Computed values

Q: What does HSE06 on r2SCAN+rVV10 geometries give for monoclinic P21/c Hf0.5Zr0.5O2 with 6.25% cation-site La doping and 1.56% of O sites vacant for charge compensation (clamped to the polar phase's (001) plane at -1% biaxial strain, in its own lowest orientation, one quasi-random Hf15Zr15La2O63 cell) (remark: not checked against measurements)?
A: The energy relative to the polar orthorhombic Pca2_1 film is -24.0 meV per formula unit.